- Zn2Cu9Fe [P4/mmm, No. 123]: GGA-PBEsol density 8.930 g/cm³, ⟨d_NN⟩ 2.544 Å, unit-cell edge length a 3.618 Å, lattice parameter c 10.78 Å, avg. NN distance at the Cu site (12 neighbors) 2.552 Å
- CuAl2-type FeGe2: r2SCAN-L net magnetization 0.41 μB/atom
- HgCr2N [Pmmn, No. 59], constrained to the Cr2AuN lattice: PBEsol+DMFT calculated bandgap energy 0.00 eV
- Co7Nb [Fm-3m, No. 225]: RPA@PBEsol (remark: doubtful: it includes the strain energy of another functional's geometry) E_f 0.06 eV/atom